Within HSE06-D3(BJ)//r2SCAN+rVV10, the reaction Al(Me2amd)3* → Al vacancy + Al(Me2amd)3(g) (Me2amd = N,N'-dimethylacetamidinate) at a top Al atom (originally bonded to 6 F) on α-AlF3(01-12) at the hexacoordinated surface site (1.92 nm² slab cell) (remark: not checked against measurements; a state may be metastable) is found to have an energy required for desorption of the etch product of 4.05 eV.